First-principles data

molybdenum monoboride (space group I41/amd) was studied in DFT-r2SCAN, where its states at the Fermi level per eV per atom of its element (Mo 4d) equals 0.52 and its states at the Fermi level per eV per atom of its element (B 2p) equals 0.077.